Computed values

Q: What does r2SCAN meta-GGA give for a Ga atom (bonded to 6 O at 1.90 to 2.12 Å) in amorphous Ga-Zn-O with Ga:Zn = 5:1 (quenched sample no. 7, free of defects) (remark: such values missed their lab check; a learned potential made the glass)?
A: The ⁷¹Ga QCC (C_Q) is -15.2 MHz and the electric-field-gradient (EFG) asymmetry η is 0.72.

Q: What does LAK on r2SCAN geometries give for a Ga atom (bonded to 4 O; 2.98 Å from the defect) at interstitial H (charge -1; as H on metal; nearest metals Zn at 1.6 Å, Ga at 1.8 Å, Zn at 2.4 Å, Ga at 3.0 Å and Zn at 3.1 Å) in amorphous Ga-Zn-O with Ga:Zn = 1:1 (remark: such values missed their lab check; a learned potential made the glass; usually not the lowest form at this charge)?
A: The ⁷¹Ga QCC (C_Q) is 13.3 MHz.

Q: What does HSE06 on r2SCAN geometries give for a Ga atom (bonded to 5 O at 1.88 to 2.03 Å) in amorphous In-Ga oxide (In:Ga = 1:5) (defect-free, quenched sample 3) (remark: such values missed their lab check; a learned potential made the glass)?
A: The ⁷¹Ga QCC (C_Q) is 10.3 MHz.

Task: estimate the LAK on r2SCAN geometries result for a Ga atom (bonded to 4 O; 3.39 Å from the defect) at an O vacancy holding one H (charge -1; as H on metal; the missing O was bonded to 2 In and 1 Ga; nearest metals In at 1.9 Å, In at 2.1 Å, Ga at 2.4 Å, Ga at 3.3 Å and Ga at 3.4 Å) in amorphous oxide with a metal composition of In:Ga:Zn = 3:2:1 (remark: such values missed their lab check; a learned potential made the glass; it may ionize in a larger cell; metals trap two of the electrons, and in HSE06 such forms are almost never as stable as charge +1).
Answer: ⁷¹Ga QCC (C_Q) 23.7 MHz

Task: estimate the HSE06 on r2SCAN geometries result for a Ga atom (with a share of the trapped electrons; neighbours O at 1.86, 1.90 and 1.98 Å; nearest metal Ga at 2.37 Å; 1.72 Å from the defect) at an O vacancy holding one H (charge -1; as H on metal; the missing O was bonded to 3 Ga; nearest metals Ga at 1.7 Å, Ga at 1.7 Å, Ga at 1.7 Å, Ga at 3.5 Å and Ga at 3.7 Å) in amorphous In-Ga-Zn oxide (In:Ga:Zn = 1:4:1) (remark: such values missed their lab check; a learned potential made the glass; metals trap two of the electrons, and in HSE06 such forms are almost never as stable as charge +1; the sign means little, as η is near 1).
Answer: ⁷¹Ga QCC (C_Q) -32.1 MHz and electric-field-gradient (EFG) asymmetry η 0.90

Q: What does LAK on r2SCAN geometries give for a Ga atom (bonded to 4 O; 2.57 Å from the defect) at interstitial H (charge +1; as a hydroxyl; nearest metals Ga at 2.4 Å, Ga at 2.4 Å, Ga at 2.5 Å, Ga at 2.5 Å and Ga at 2.6 Å) in amorphous Ga2O3 (remark: such values missed their lab check; a learned potential made the glass)?
A: The ⁷¹Ga QCC (C_Q) is 13.4 MHz.

Task: estimate the HSE06 on r2SCAN geometries result for a Ga atom (bonded to 4 O at 1.80 to 1.93 Å) in amorphous In-Ga-O with In:Ga = 1:2 (quenched sample no. 8, free of defects) (remark: such values missed their lab check; a learned potential made the glass).
Answer: ⁷¹Ga QCC (C_Q) 23.5 MHz

Q: What does r2SCAN meta-GGA give for a Ga atom (bonded to 5 O; 3.97 Å from the defect) at interstitial H (charge +1; as a hydroxyl; nearest metals Ga at 2.4 Å, Ga at 2.4 Å, Zn at 2.6 Å, Zn at 2.7 Å and In at 2.8 Å) in amorphous oxide with a metal composition of In:Ga:Zn = 1:2:1 (remark: such values missed their lab check; a learned potential made the glass)?
A: The ⁷¹Ga QCC (C_Q) is 16.3 MHz and the electric-field-gradient (EFG) asymmetry η is 0.82.

Q: What does LAK on r2SCAN geometries give for a Ga atom (with a share of the trapped electrons; neighbours O at 1.86, 1.87 and 2.05 Å; nearest metal Zn at 2.40 Å; 2.12 Å from the defect) at an O vacancy with one H 2.5 Å away (charge -1; as H on metal; the missing O was bonded to 2 Ga and 2 Zn; the metals nearest to the vacant site are Zn at 1.6 Å, Ga at 2.1 Å, Ga at 2.2 Å, Zn at 2.4 Å and Ga at 3.6 Å) in amorphous Ga-Zn-O with Ga:Zn = 2:1 (remark: such values missed their lab check; a learned potential made the glass; metals trap two of the electrons)?
A: The ⁷¹Ga QCC (C_Q) is 34.5 MHz and the electric-field-gradient (EFG) asymmetry η is 0.55.

Task: estimate the HSE06 on r2SCAN geometries result for a Ga atom (bonded to 4 O at 1.79 to 1.89 Å) in amorphous In-Ga-O with In:Ga = 1:1 (quenched sample no. 8, free of defects) (remark: such values missed their lab check; a learned potential made the glass).
Answer: ⁷¹Ga QCC (C_Q) -18.6 MHz

Q: What does HSE06 on r2SCAN geometries give for a Ga atom (bonded to 4 O; 3.61 Å from the defect) at interstitial H (charge -1; as H on metal; nearest metals Zn at 1.7 Å, Zn at 1.8 Å, Zn at 1.9 Å, Zn at 2.6 Å and Zn at 3.3 Å) in amorphous Ga-Zn oxide (Ga:Zn = 1:2) (remark: such values missed their lab check; a learned potential made the glass; usually not the lowest form at this charge)?
A: The ⁷¹Ga QCC (C_Q) is -3.9 MHz.

Task: estimate the LAK on r2SCAN geometries result for a Ga atom (bonded to 5 O; 3.99 Å from the defect) at an O vacancy holding one H (charge +1; as H on metal; the missing O was bonded to 1 In and 3 Zn; nearest metals Zn at 1.9 Å, Zn at 2.3 Å, Zn at 2.5 Å, In at 2.8 Å and Zn at 3.8 Å) in amorphous oxide with a metal composition of In:Ga:Zn = 2:1:2 (remark: such values missed their lab check; a learned potential made the glass; the sign means little, as η is near 1).
Answer: ⁷¹Ga QCC (C_Q) 16.1 MHz